{"formula": "oxygen-vacancy–hydrogen complex near the interface of a-SiO2-capped β-Ga2O3(-201)", "case": "1.0 Å from interface 1 on the β-Ga2O3 side", "xc": "HSE06 hybrid DFT", "remark": "one site in one model; a metastable level; the passivant doesn't stay bonded at the defect; the defect moves or rebonds away from this site; a nearby site is lower; a lower state of another sort isn't counted; includes a wider rearrangement of the stack; its depth differs with its charge; this method missed its lab check", "(+3/+2) defect level above EV of β-Ga2O3 [eV]": 2.71}
{"formula": "V_O near the a-Al2O3/β-Ga2O3(-201) interface", "case": "layer: amorphous Al2O3, distance from interface 1: 1.1 Å, bonded atoms: 3 Al", "xc": "HISS", "remark": "one site in one model; not converged with the cell's size; a lower structure may be missing; the same calculation in HSE06 missed its lab check", "(+2/0) defect level above EV of β-Ga2O3 [eV]": 4.33}